Calculated properties

CdHgS2 (R3m) by Stillinger-Weber (force field) → cell volume per atom 25.0 A^3/atom
copper(II) oxide, two-dimensional crystal by rVV10 → WF 5.14 eV
SrRuO3 (I4/mcm), +2% biaxial strain in the (001) plane by DFT-PBE → net magnetic moment μ 0.37 μB/atom; vs measured: unstrained SrRuO3 (orthorhombic perovskite, Pnma): saturation moment per atom 0.28 μB
InAlN2 (P3m1), -1.5% uniaxial strain along [0001] by DFT-PBEsol (remark: without LO-TO splitting) → highest-frequency Γ mode without LO–TO splitting 719 cm-1
Al3PAs2 (P3m1) by PBE+D3(BJ) → calculated E_g^dir 2.187 eV
Al2BiScO6 (R3) by DFT-PBEsol → harmonic mean of the directional hole effective masses 1.500 m_e
Nb3Ta2Ti3C4 (P3m1) by DFT-PBEsol → cell volume per atom 13.3 A^3/atom
calcium zirconium oxide (P4mm) by AM05 (remark: without LO-TO splitting) → highest-frequency Γ mode without LO–TO splitting 591 cm-1
VTaIn2O8 (Amm2), uniaxially strained by +1.2% along [010] by DFT-PBEsol → E_strained − E_unstrained 0.795 meV per atom, uniaxial stress (+ tensile, − compressive) 1.537 GPa
Al3P2As (Imm2), uniaxially strained by -1.5% along [001] by HSE06@PBE → calculated E_g^dir 2.277 eV
TiLa2Ca (P-3m1) by optB88-vdW → formation enthalpy 0.30 eV/atom
B2 RuTi (Pm-3m), uniaxial [110] strain of +2.4%, laterally clamped by PET-OMat-S (machine-learned potential) → lowest optical-branch frequency at the BZ center (negative for an imaginary mode) 193.8 cm-1